Calculated properties

crystal & space group & case & method & remark & result \\
\hline
lead diselenide & #140 & vanadium at the lead position, 25% V substitution & rSCAN & doubtful: the moment doesn't fit the electron count, so bands are partly filled on this k-mesh & net spin moment of the cell 2.8 μB; largest spin moment on one atom 2.400 μB \\
PtTeSe$_4$ & #12 & sheet, 2-layer-thick film & rVV10 & - & calculated smallest direct gap 0.306 eV \\
SnHf$_2$N$_4$ & #63 & - & mBJ & doubtful & mean electron mass 0.84 m_e \\
SrMg2Au4Al & R-3m & (10-10) surface, 5.2 Å film & HSEsol & doubtful: it includes the strain energy of another functional's geometry & surface energy 0.94 J/m2 \\